Calculated properties

According to sX-LDA, I3F (space group Cmc21, no. 36) has an electron effective mass m* of 0.35 m_0.

At the GW (G0W0 from r2SCAN) level, ZnHfN2 (space group P3m1, no. 156) (uniaxial [0001] strain of +1.5%) shows a calculated energy band gap of 3.21 eV.

According to PBEsol, Ti2GaN (space group R-3m, no. 166) has an incompressibility of 167 GPa. In the lab, Ti2GaN (hexagonal) shows a bulk modulus of 189 GPa (from compression to about 50 GPa).

According to LDA, TlBr2I (space group P63/mmc) has a volume per atom of 45.4 Å³ per atom.